1. CsBa6Ti3Ru2O18 in P-3m1: r2SCAN+rVV10 largest site-resolved magnetic moment 1.12 μ_B, magnetic polarization J 0.00 T, unsigned degree of spin polarisation at E<sub>F</sub> 0.00 %, energy advantage of parallel spin alignment over the best alternative arrangement -6 meV per magnetic atom
2. W<sub>3</sub>Si<sub>8</sub>N<sub>14</sub> in P-6m2: r2SCAN magnetic moment 0.0 μB/atom
3. Y<sub>2</sub>Zr<sub>5</sub>N<sub>8</sub> in C2/m, interstitial He atom (He<sub>i</sub>): r2SCAN net cell magnetic moment change ΔM for one added He atom 0.00 μ_B
4. Sc3Ge10SbTe16 in P-1: r2SCAN+rVV10 calculated energy band gap 0.8 eV
5. CuAu in Cmmm: r2SCAN calculated energy band gap 0.0 eV
6. Cu<sub>2</sub>InGaO<sub>4</sub> in P-3m1: HSE06 calculated minimum direct energy gap 3.02 eV, mass density 6.32 g/cc, energy relative to competing phases 53 meV per atom
7. KYTe<sub>2</sub>(10-17) slab in R-3m: r2SCAN surface energy σ 0.3 J/m²
8. LiMg<sub>2</sub>InTe<sub>4</sub> in I-42m: derived from HSE06, and from the study of doping limits (r2SCAN+rVV10, against HSE06's band edges) energy difference between the n-type and p-type doping limits 0.95 eV
9. Li<sub>4</sub>Ca<sub>2</sub>Si<sub>2</sub>S<sub>3</sub>(01-18) slab in R-3m: r2SCAN surface energy σ 0.6 J/m²
10. NaLi3Cd2In4S10 in P21, (100) surface: r2SCAN+rVV10 surface energy σ 0.5 J/m²
11. Si<sub>6</sub>C<sub>6</sub>H<sub>7</sub> in Cc: r2SCAN magnetic moment 0.0 μB/atom
12. Ta<sub>2</sub>MoN<sub>5</sub>(023) slab in Cmcm: r2SCAN+rVV10 surface energy σ 1.3 J/m²
13. IrPd21Ge8Te6 in Cm: r2SCAN mass density 9.93 g/cc, energy relative to competing phases 50 meV per atom, Fermi-level density of states 0.33 per eV per atom
14. FeB-type thorium monosilicide: r2SCAN average vacancy-set energy 2.05 eV
15. SrMg<sub>2</sub>BeO<sub>4</sub> in P3<sub>1</sub>21: a learned potential, on a structure that the potential relaxed and DFT didn't V<sub>MLIP</sub> (MLIP-relaxed geometry, not DFT-relaxed) 11.51 Å³/atom, E<sub>f</sub> (MLIP energy and geometry, not DFT-relaxed) -2.922 eV atom⁻¹, MLP-predicted formation energy with respect to competing phases for a structure relaxed by the MLP only, without DFT 197 meV per atom
16. Pd<sub>3</sub>Pt<sub>5</sub>Au<sub>4</sub> in Pmmm: r2SCAN (remark: the magnetic order is undecided) largest site-resolved magnetic moment 0.21 μ_B, magnetic polarization J 0.07 T, unsigned degree of spin polarisation at E<sub>F</sub> 9 %, energy advantage of parallel spin alignment over the best alternative arrangement 0.0 meV per magnetic atom
17. SrIn<sub>2</sub>P<sub>2</sub> in P6<sub>3</sub>/mmc: HSE06 calculated minimum direct energy gap 1.02 eV, calculated electronic band gap E<sub>g</sub> with SOC included 1.02 eV
18. Sr<sub>5</sub>NiPd<sub>3</sub>Zn in Cmc2<sub>1</sub>: r2SCAN magnetic moment 0.0 μB/atom
19. Zr<sub>3</sub>PS<sub>4</sub> in C2/m: r2SCAN formation energy from the elements -1.7 eV atom⁻¹
20. Sm3ReO8 in P21/c: r2SCAN shear modulus 66 GPa, Young's modulus 173 GPa
21. Pt2GaSi3 in R3m: r2SCAN shear modulus 34 GPa, Young's modulus 96 GPa
22. Lu2NiSn6 in Cmmm, (130) surface, no spin: r2SCAN workfunction 4.4 eV
23. Dy<sub>7</sub>InI<sub>8</sub>Cl<sub>16</sub>(101) slab in P2: r2SCAN+rVV10 surface energy σ 0.1 J/m²
24. CaMgSeS(11-20) slab in R3m: r2SCAN+rVV10 surface energy σ 1.0 J/m²
25. ThV<sub>2</sub>Si<sub>2</sub>N(100) slab in P4/mmm: r2SCAN surface energy σ 1.9 J/m²
26. CsCu<sub>2</sub>S<sub>2</sub> in I4/mmm: r2SCAN shear modulus 23 GPa, Young's modulus 59 GPa
27. ZrCu<sub>5</sub>(110) slab in F-43m: r2SCAN (remark: on (110), nearest to Cu) energy of dissociatively adsorbed CH<sub>4</sub> with adjacent fragments, using the r²SCAN functional -0.72 eV
28. TiFeSb in P6<sub>3</sub>mc: r2SCAN largest site-resolved magnetic moment 2.14 μ_B, magnetic polarization J 0.00 T, unsigned degree of spin polarisation at E<sub>F</sub> 0.00 %, energy advantage of parallel spin alignment over the best alternative arrangement -16 meV per magnetic atom
29. ZnSc<sub>2</sub>Se<sub>4</sub> in P6<sub>3</sub>mc: r2SCAN+rVV10 volume 23 Å³/atom
30. TiPt6In2 in P-3m1: r2SCAN magnetic moment 0.0 μB/atom
31. BaYGe in Pnma: r2SCAN formation energy from the elements -0.6 eV atom⁻¹
32. AgAlS2 in Pna21, Be on Al's site: the study of a defect (r2SCAN+rVV10, against HSE06's band edges) formation energy of the defect with the Fermi level at mid-gap, under growth conditions that favour it 0.12 eV, photon energy at the acceptor emission maximum 3.00 eV, classical capture barrier height in the configuration coordinate diagram 22.05 eV